Computed values

compound & space group & theory & result \\
\hline
Ho6WO12 & R-3 & r2SCAN & Ho 5d orbital occupancy per atom 1.2; occupied Ho 5d band center relative to the valence band maximum -2.34 eV; W 5d orbital occupancy per atom 3.0; occupied W 5d band center relative to the valence band maximum -4.46 eV; O 2p orbital occupancy per atom 4.9; occupied O 2p band center relative to the valence band maximum -1.88 eV \\
MoSrBa2O6 & P21/c & r2SCAN & Pugh's ratio B/G 2.99; longitudinal wave speed cL 5.26 km/s; transverse sound velocity 2.53 km/s; Debye velocity 2.84 km/s; Debye temperature θD 337 K; lower limit of lattice thermal conductivity 0.91 W/m·K \\